NiSiH6 in P4/mmm | LDA | D(E) averaged from about 0.2 eV below to about 0.2 eV above E$_{F}$ 0.164 states/eV per atom
cubic HfCo$_{2}$ in Fd$\bar{3}$m | AM05 | D(E) averaged from about 0.2 eV below to about 0.2 eV above E$_{F}$ 1.347 states/eV per atom | spin polarization near E$_{F}$ -4.06 % | max. atomic spin moment m$_{s}$ 0.316 μB